Nb<sub>2</sub>PSe<sub>2</sub>(0001) slab in R3m, #160 by DFT (r2SCAN) => E<sub>surf</sub> 0.05 J/m^2
Ce<sub>3</sub>Pd<sub>2</sub>O<sub>8</sub>(112) slab in I4/mmm, #139 by the study of adsorption in HSE06 (starting from r2SCAN's structures) => adsorption energy E<sub>ads</sub> of H<sub>2</sub>O calculated with the HSE06 hybrid functional -1.35 eV, adsorption energy E<sub>ads</sub> of NH<sub>3</sub> calculated with the HSE06 hybrid functional -1.78 eV, HSE06 adsorption energy difference (H<sub>2</sub>O minus NH<sub>3</sub>) 0.43 eV
La<sub>2</sub>Pa(001) slab in I4/mmm, #139 by r2SCAN+rVV10 => WF 3.44 eV
PdAl<sub>4</sub>F<sub>15</sub> in C2/c, #15 by DFT (r2SCAN) (remark: the magnetic order is undecided) => site magnetic moment (max.) 0.63 μB, magnetization 0.05 T, energy change from FM to the most stable non-FM ordering 0.0 meV per magnetic atom
PbNi<sub>19</sub>O<sub>20</sub> in P4/nmm, #129 by r2SCAN+U => mass per unit volume 6.86 g/cm³, decomposition energy (negative if stable) 28 meV per atom
Ta<sub>6</sub>Ni<sub>16</sub>Ge<sub>3</sub>As<sub>4</sub> in I4/mmm, #139 by DFT (r2SCAN) => E<sub>form</sub> -0.34 eV/atom
LaCoSn<sub>2</sub> in Cmcm, #63 by DFT (r2SCAN) => net magnetic moment μ 0.00 μB/atom
Si<sub>3</sub>TeO<sub>9</sub>(10-10) slab in P6<sub>3</sub>/m, #176 by DFT (r2SCAN) => E<sub>surf</sub> 1.16 J/m^2
ordered Cs<sub>2</sub>Li<sub>2</sub>CuGaSe<sub>2.5</sub>S<sub>1.5</sub>(-111) slab in P1, #1 by DFT (r2SCAN) => E<sub>surf</sub> 0.35 J/m^2
Cd5Al4S11 in C2 by r2SCAN+rVV10 => net magnetic moment μ 0.00 μB/atom
LiP<sub>3</sub>H<sub>2</sub> in Pc, #7 by DFT (r2SCAN) => net magnetic moment μ 0.00 μB/atom
La3SmNi4 in Pm by DFT (r2SCAN) => mass per unit volume 7.53 g/cm³, decomposition energy (negative if stable) 11 meV per atom, D(E<sub>F</sub>) 0.72 per eV per atom
RhAuSn<sub>4</sub>(001) slab in P4/mmm, #123 by DFT (r2SCAN) => WF 4.37 eV
BiCu7Sc6O14 in R-3 by DFT (r2SCAN) => net magnetic moment μ 0.00 μB/atom
Th<sub>3</sub>Cu<sub>3</sub>Sb<sub>4</sub> in I-43d, #220 by DFT (r2SCAN) => mass per unit volume 9.82 g/cm³, decomposition energy (negative if stable) 122 meV per atom, atomisation energy per atom 4.63 eV/atom, D(E<sub>F</sub>) 0.82 per eV per atom
Ta2NiSe5 in Cmcm by r2SCAN+rVV10 => net magnetic moment μ 0.00 μB/atom